Calculated properties

| Crystal | Space group | Case | Functional | Remark | Integrated spin magnetization in the atom's Voronoi volume [electrons] |
|---|---|---|---|---|---|
| diamond cubic elemental silicon | - | substitutional S dopant, charge +1, spin 1/2, about C3v symmetry, nucleus: Si with 4 Si at 2.36 Å, 5.87 Å from the atom with the most spin, mean of 9 alike | PBEsol on HSE06 geometries | - | 0.006 |
| 4H-carborundum | P6$_3$mc | Si-site Mn, 4H polytype, charge 0, spin 3/2, on the hexagonal site of Si, about C3v symmetry, nucleus: Si with 4 C at 1.87 to 1.89 Å, 3.12 Å from the atom with the most spin, mean of 3 alike | r2SCAN on HSE06 geometries | may be spin-contaminated | 0.024 |